Computed values

Compound	Space group	System	Theory	Remark	Result
monoclinic SrCa$_{2}$YS$_{4}$	P2/m	(100) surface, top layer half a plane of Ca, then 2 S	r²SCAN	-	isotropic surface stress f (tensile positive) -0.4 N/m
4H-silicon carbide	P6$_{3}$mc	(Mg$_\text{Si}$ + B$_\text{C}$) complex	r²SCAN	B_C–Mg_Si can rearrange into a lower defect	trap level E$_{t}$ − E$_{v}$ (-1/-2) 1.44 eV; trap level E$_{t}$ − E$_{v}$ (-2/-3) 2.68 eV
1T-SnSeS	-	N$_\text{S}$	r2SCAN+rVV10 with HSE06 band edges	-	no. of unpaired electrons for defect charge +3 0.00; no. of unpaired electrons for defect charge +1 0.00; no. of unpaired electrons for defect charge 0 1; no. of unpaired electrons for defect charge -1 0.00
triclinic antimony thiophosphate	P$\bar{1}$	F$_\text{S}$, 2i site at (0.24, 0.63, 0.66)	HSE06	-	trap level E$_{t}$ − E$_{v}$ (+1/-1) 1.69 eV; trap depth E$_{c}$ − E$_{t}$ (+1/-1) 1.06 eV
wurtzite gallium nitride	P6$_{3}$mc	(Ga$_\text{i}$ + Cd$_\text{Ga}$) complex	r²SCAN	-	binding energy E$_{b}$ (positive = bound) for (Cd$_\text{Ga}$–Ga$_\text{i}$)[+2] formed from Cd$_\text{Ga}$[-1] + Ga$_\text{i}$[+3] 2.39 eV; binding energy E$_{b}$ (positive = bound) for (Cd$_\text{Ga}$–Ga$_\text{i}$)[0] formed from Cd$_\text{Ga}$[-1] + Ga$_\text{i}$[+1] 0.92 eV
monoclinic Ba$_{2}$LaTaO$_{6}$	P2$_{1}$/c	F$_\text{O}$, 4e Wyckoff site, (x, y, z) = (0.2, 0.0, 0.27)	r2SCAN with HSE06 band edges	further charges may be stable	luminescence band width at room temperature for capture of a hole by the defect with charge 0 0.58 eV
monoclinic Ac$_{3}$Si$_{2}$S$_{8}$I	C2/c	Al$_\text{Si}$, defect formation energy minimized over growth conditions	r2SCAN+rVV10 with HSE06 band edges	further charges may be stable	formation energy (charge +1, Fermi level at VBM) 0.14 eV; formation energy (charge -1, Fermi level at VBM) 1.87 eV
β-silicon nitride	P6$_{3}$/m	Pt$_\text{Si}$	DD-RSH-CAM	-	zero-phonon line for hole capture in charge state -2 3.86 eV; Franck–Condon relaxation energy on hole trapping by the -2 charge state 0.86 eV; mean phonon energy ħω for hole capture at q = -2 78 meV; Huang–Rhys factor (lower bound) for hole capture in the -2 charge state 11.0; classical barrier for nonradiative hole capture in charge state -2 2.64 eV; PL peak position for radiative hole capture by the -2 charge state 3.01 eV
2H-tungsten diselenide	P6$_{3}$/mmc	(Re$_\text{W}$ + P$_\text{Se}$) complex	HSE06	-	net spin magnetic moment m$_{s}$ at defect charge 0 0 μ_B
Sr4Se3S	P4/mmm	interstitial H	DD-RSH-CAM	-	trap level E$_{t}$ − E$_{v}$ (+1/-1) 2.45 eV; trap depth E$_{c}$ − E$_{t}$ (+1/-1) 1.35 eV
zinc blende indium phosphide	F$\bar{4}$3m	Pt$_\text{i}$	r2SCAN+rVV10 with HSE06 band edges	further charges may be stable	no. of unpaired electrons for defect charge +2 0.00; no. of unpaired electrons for defect charge +1 1; no. of unpaired electrons for defect charge 0 0.00
monoclinic KBOF$_{2}$	P2$_{1}$/c	Va$_\text{K}$, 4e Wyckoff site, (x, y, z) = (0.1, 0.09, 0.43)	HSE06	further charges may be stable	trap level E$_{t}$ − E$_{v}$ (0/-1) 0.98 eV; trap depth E$_{c}$ − E$_{t}$ (0/-1) 7.13 eV
tetragonal Cu$_{4}$CdZnSn$_{2}$S$_{8}$	P$\bar{4}$2m	(102) surface, top layer half a plane of S, then Cu$_{2}$CdSnS$_{4}$, from the bulk band edges	r²SCAN	-	E$_{vac}$ − E$_{CBM}$ 5.1 eV
tetragonal LaAlSn	I4$_{1}$md	Va$_\text{Al}$[0], Al-rich	r²SCAN	-	formation energy before geometry optimization 0.35 eV
NdPt2	Fd-3m	(331) surface, ending in Pt over Nd and, on the other side, ending in Nd over 3 Pt	r²SCAN	-	surface energy averaged over both terminations 1.51 J/m²; mean surface stress (f$_{xx}$ + f$_{yy}$)/2 (tension positive) 1.7 N/m
triclinic potassium orthostannate	P$\bar{1}$	Va$_\text{O}$, 2i site at (0.03, 0.8, 0.88)	DD-RSH-CAM	further charges may be stable	trap level E$_{t}$ − E$_{v}$ (+2/0) 4.05 eV; trap depth E$_{c}$ − E$_{t}$ (+2/0) 2.34 eV
rhombohedral octalithium plumbate	R$\bar{3}$	Cl$_\text{O}$, defect formation energy minimized over growth conditions	r2SCAN with HSE06 band edges	further charges may be stable	formation energy (charge +1, Fermi level at VBM) -0.39 eV; formation energy (charge -1, Fermi level at VBM) 6.57 eV
orthorhombic manganese disulfide	Pnnm	-	r²SCAN	-	Mn–S nearest-neighbor distance 2.37 Å
wurtzite AlN	P63mc	Y on Al's site next to interstitial N	r²SCAN	-	binding energy E$_{b}$ (positive = bound) for (Y$_\text{Al}$–N$_\text{i}$)[+3] formed from Y$_\text{Al}$[+1] + N$_\text{i}$[+2] 0.22 eV; binding energy E$_{b}$ (positive = bound) for (Y$_\text{Al}$–N$_\text{i}$)[+2] formed from Y$_\text{Al}$[0] + N$_\text{i}$[+2] 0.30 eV; binding energy E$_{b}$ (positive = bound) for (Y$_\text{Al}$–N$_\text{i}$)[+1] formed from Y$_\text{Al}$[0] + N$_\text{i}$[+1] 0.06 eV; binding energy E$_{b}$ (positive = bound) for (Y$_\text{Al}$–N$_\text{i}$)[0] formed from Y$_\text{Al}$[0] + N$_\text{i}$[0] 0.48 eV; binding energy E$_{b}$ (positive = bound) for (Y$_\text{Al}$–N$_\text{i}$)[-1] formed from Y$_\text{Al}$[0] + N$_\text{i}$[-1] 0.54 eV; binding energy E$_{b}$ (positive = bound) for (Y$_\text{Al}$–N$_\text{i}$)[-3] formed from Y$_\text{Al}$[0] + N$_\text{i}$[-3] 0.93 eV
tetragonal perovskite SRO	I4/mcm	Va$_\text{O}$[0], Wyckoff position 4a at (0, 0, 0.25), O-rich limit	r²SCAN	-	formation energy before geometry optimization 4.25 eV; change in total magnetic moment 1.9 μ_B
tetragonal MgPd$_{5}$Te	P4/mmm	(100) surface, top layer MgPd$_{2}$, then Pd$_{3}$Te	r²SCAN	-	work function φ 4.4 eV
orthorhombic NaGeAsS$_{4}$	Cmcm	-	r2SCAN+rVV10	-	E_above_hull 116 meV atom⁻¹; energy of cohesion 3.41 eV per atom; ρ$_{calc}$ 2.98 g/cm^3
tetragonal SrCuSF	P4/nmm	S$_\text{F}$, defect formation energy minimized over growth conditions	r2SCAN with HSE06 band edges	further charges may be stable	formation energy (charge 0, Fermi level at VBM) 3.39 eV; formation energy (charge -1, Fermi level at VBM) 3.71 eV
weberite-type Na$_{2}$NiCrF$_{7}$	-	(110) surface, top layer half a plane of F, then F and 2 F, from the bulk band edges	HSE06	-	E$_{vac}$ − E$_{VBM}$ 8.2 eV